1. InGaZnO4 in P2/m, #10, vanadium-for-gallium substitution, ordered cation arrangement, net magnetization 0 μB (q = +2), 1 μB (q = +1): DD-r²SCAN + one-dimensional multiphonon theory with HSE06 coupling (remark: depends on where the coupling is taken; such values missed their lab check badly, and real capture can be far faster) σ_p (direct multiphonon, 300 K, q = +1) 6.5e-22 cm²
2. monoclinic HfO2 in P2_1/c, #14, cobalt-for-hafnium substitution (CoHf), net magnetization 2 μB (q = +1), 3 μB (q = 0), metastable geometry for q = 0: r²SCAN + one-dimensional multiphonon theory with HSE06 coupling (remark: the same atoms are lower as another defect; the spin is unsure; a lower electronic state was found; the carrier changes its orbital on the way; the host also self-traps holes; from an extrapolated curve; such values missed their lab check badly, and real capture can be far faster) σ_p (direct multiphonon, 300 K, q = 0) 1.7e-16 cm²
3. GaN, cobalt-for-gallium substitution (CoGa), total magnetic moment 5 μB for q = +1 and 4 μB for q = 0: HISS + one-dimensional multiphonon theory with HSE06 coupling (remark: such values missed their lab check badly, and real capture can be far faster) σ_p (direct multiphonon, 300 K, q = 0) 2.3e-18 cm²
4. diamond cubic Si in Fd-3m, S on Si's site next to interstitial N, net spin 0 μB at charge +1 and 1 μB at charge 0: HISS + one-dimensional multiphonon theory with HSE06 coupling (remark: depends on the cell's size; from an extrapolated curve; near or past the s-wave limit, so it only shows fast capture; such values missed their lab check badly, and real capture can be far faster) σ_n (direct multiphonon, 300 K, q = +1) 1.7e-13 cm²
5. beta-Si3N4, rhodium at an interstitial site (Rh(i)), total magnetic moment 1 μB for q = 0 and 0 μB for q = -1: r²SCAN + one-dimensional multiphonon theory with HSE06 coupling (remark: the carrier changes its orbital on the way; such values missed their lab check badly, and real capture can be far faster) σ_n (direct multiphonon, 300 K, q = 0) 8.9e-18 cm²
6. 4H-SiC, nickel-for-silicon substitution (NiSi), hexagonal Si site, spin moment 2 μB in charge state 0 and 3 μB in charge state -1: r²SCAN + one-dimensional multiphonon theory with HSE06 coupling (remark: from an extrapolated curve; other routes probably dominate; such values missed their lab check badly, and real capture can be far faster) σ_p (direct multiphonon, 300 K, q = -1) 4.4e-15 cm²